Calculated properties

We ran HSE06 hybrid DFT on F_O in TbPO4 (terbium orthophosphate) (space group I4_1/amd) (remark: 4f levels left out) and found that its E(1+/1-) - E_VBM is 4.77 eV and its E_CBM - E(1+/1-) is 3.11 eV.
We ran HSE06 hybrid DFT on the Ge_Zr–F_i complex in monoclinic zirconium dioxide (space group P2_1/c) (remark: Ge_Zr–F_i can rearrange into a lower defect) and found that its E(0/1-) - E_VBM is 1.62 eV, its E_CBM - E(0/1-) is 3.59 eV, its E(1-/3-) - E_VBM is 3.84 eV and its E_CBM - E(1-/3-) is 1.36 eV.
When O_N in wurtzite aluminum nitride (space group P6_3mc) is calculated with r²SCAN with HSE06 band edges (remark: further charges may be stable), the E(1+/1-) - E_VBM is 5.28 eV and the E_CBM - E(1+/1-) is 0.32 eV.
When La on Sr's site in Sr2ZnP2 (space group Cmc21) (site 4a at 0 0.03 0) is calculated with r²SCAN+rVV10 with HSE06 band edges, the E(1+/0) - E_VBM is 1.52 eV and the E_CBM - E(1+/0) is 0.02 eV.